crystal; symmetry; system; method; remark; formation energy [eV atom⁻¹]
RhCu3Al8; C2; -; r2SCAN meta-GGA; doubtful: it includes the strain energy of another functional's geometry; -0.29
CdPTe3; C2/m; -; DFT-LDA; doubtful: it includes the strain energy of another functional's geometry; -0.03
Ba2LaSbO6; R-3; -; r2SCAN meta-GGA; -; -2.86
TaSbO5; Cmcm; -; DFT (PBEsol); -; -2.08
Ge2V2Te5; P-3m1; P-3m1 ordered phase, 43% dissimilar pairs; vdW-DF-C09; doubtful: it includes the strain energy of another functional's geometry; -0.09
PbBeSSe; Pmm2; -; r2SCAN meta-GGA; -; -0.55
Li2Cl3; R-3c; -; WC; -; -1.42
Sr2CoWS6; Fm-3m; -; DFT (PBE); -; -0.84